Simulation summary

## *SiBr(CH3)3 → *Si(CH3)3 + *Br over Mo(110)
RPBE//rev-vdW-DF2 results
ETS relative to the gas-phase reactant: 0.57 eV

## hydroxylated monoclinic HfO2 (-111) facet with 2.3 terminal OH and 2.3 μ-OH groups per nm², Cl atom (bonded to Hf of the surface; accepting an H bond from O) of reacted SiH3Cl (split into SiH3 (on Hf and O) and Cl (on Hf)), adsorbate coverage of 0.76 per nm²
r2SCAN+rVV10 results
remark: other products may be lower
Cl–Hf bond length to the surface: 2.54 angstrom
d(H···A) of the H-bond accepted from O: 2.13 angstrom
height above the topmost non-hydrogen atom of the adsorbate-free surface: 0.8 angstrom

## ScRu6P4 in P-6m2, r2SCAN structure
LAK results
ballistic conductance per unit area across the (0001) plane: 0.609 ×10¹⁵ S/m²
ballistic conductance per unit area across the (10-10) plane: 0.230 ×10¹⁵ S/m²
ballistic conductance per unit area across the (11-20) plane: 0.231 ×10¹⁵ S/m²
ballistic conductance per unit area across the (10-11) plane: 0.528 ×10¹⁵ S/m²

## decomposition of adsorbed CCHCHCCHC to adsorbed CHCCHCHC and adsorbed atomic carbon on the Ir(111) surface
r2SCAN+rVV10//rev-vdW-DF2 results
remark: not checked against measurements
surface reaction energy ΔE, each adsorbate in its own cell: 0.10 eV

## InP, B-for-P substitution (B_P), defects of charge -2 at 1 × 10²⁰ cm⁻³, no scattering by free electrons or holes
PBEsol (partly with r2SCAN force constants) + T-matrix and Boltzmann transport results
remark: the same calculation in r2SCAN missed its lab check on dopants that give free carriers
κ_lat at 300 K with the defects modeled as pure mass disorder: 48.0 W/mK

## Si(110) terminated with 1 ML H (one per top Si atom) and carrying an extra 1.6 H/nm², surface unit cell of 1.25 nm²
r2SCAN+rVV10 results
remark: a rebuilt layer, which a real surface needn't reach
pre-modification mean Bader charge of surface Si that becomes bonded to 1 added H: 0.33 e
avg. Bader partial charge, surface Si carrying 1 added H, after modification: 1.01 e
mean Si–Si back-bond length before modification, for back bonds that stay intact, surface Si bonded to 1 of the added H: 2.349 angstrom
mean interatomic distance along intact Si–Si back bonds in the modified surface, for surface Si binding 1 added H: 2.352 angstrom

## gaseous NiCl2(NH3)
PBE0-D3(BJ) results
energy of the BS singlet above the triplet: 42.1 kJ mol⁻¹

## NbN in Fm-3m, shear plane (110), shear direction [1-10], remaining stresses zero
r2SCAN results
remark: in r2SCAN the structure is unstable, or nearly so, even before it's strained
true shear stress at a shear strain of 21%: 25.0 GPa

## ZnGaInO4 in P2/m, In on the Zn site (In_Zn), Ga and Zn ordered in rows, charge +1, atom: O with 2 Ga at 1.94 to 1.95 Å, 1 Zn at 2.07 Å and 1 In at 2.25 Å, 2.2 Å from the defect
r2SCAN ΔSCF results
remark: such values missed their lab check
O 1s BE shift referenced to the same crystallographic site in the pristine host: 0.81 eV
O 1s core-level binding energy shift relative to the average over O sites in the perfect crystal: 1.07 eV
initial-state O 1s binding-energy shift with respect to the corresponding site in the pristine crystal: 0.92 eV
final-state relaxation contribution to the O 1s BE shift from the perfect-lattice value at the same site: -0.11 eV

## the gas-phase reaction Ge(NEtMe)4 + HF → GeF(NEtMe)3 + HNEtMe
r2SCAN-D4//PBE0-D3(BJ) results
remark: not checked against measurements
ΔrH(298 K): -65.0 kJ mol⁻¹

## a-SiO2 slab with 4.1 surface OH per nm², full inhibitor layer of trimethoxy(phenyl)silane (bound by SiPh(OMe)3 + H* → SiC8H11O2* + CH4O), 2.1 molecules per nm² in a 1.45 nm² surface cell
ωB97M-V//r2SCAN+rVV10 results
remark: r2SCAN+rVV10 missed its lab check on layers' densities and losses; one patch of a glass that a learned potential made; the slab has a lower form; this layer may not form
mean ΔE_rxn per molecule: -0.89 eV
ΔEr of re-attaching the weakest-held molecule: -1.07 eV

## gaseous F3NO, name: trifluoramine oxide
B2GP-PLYP-D3(BJ)//ωB97X-D3(BJ) results
remark: not checked against measurements; spin-contaminated
AEA: 2.78 eV
E(neutral) − E(anion) at the anion's equilibrium geometry: 5.89 eV

## electron-impact ion-pair formation from gas-phase AsOCl giving AsCl⁺ and O⁻
PBE0-D3(BJ)//ωB97X-D3(BJ) results
remark: not checked against measurements
thermodynamic threshold energy at 0 K: 12.61 eV

## the gas-phase dissociative electron attachment e⁻ + TaCl5(C2H4) → TaCl4(C2H4) + Cl⁻
B2GP-PLYP-D3(BJ)//ωB97X-D3(BJ) results
remark: not checked against measurements
thermodynamic threshold energy at 0 K: 0.05 eV

## amorphous Si40O40N18C10H14 cell representing SiOCN with 11 at.% H, reaction Si-N + HF → Si-F + H-N of one molecule with one Si-N bond, attack at Si bearing 2 O and 2 N, one 1.72 Å bond chosen as representative, leaving N attached to 3 Si with its other bonds 122° and 127° from it
r2SCAN on r2SCAN+rVV10 geometries results
remark: the same calculation in r2SCAN+rVV10 missed its lab check on reaction energies; the glass is a bond-switching model; the attacked bond doesn't fully break
reaction energy relative to the gas-phase molecule and the pristine glass (negative = exothermic): 0.54 eV

## cubic rock salt Ga0.75Sc0.25N:O (O on 12.5% of anion sites) with compensating cation vacancies on 4.17% of cation sites, stress-free, Ga34Sc12N42O6 SQS supercell, one configuration
HSE06 on r2SCAN+rVV10 geometries results
remark: this method missed its lab check
calculated Eg (counting any defect levels): 2.79 eV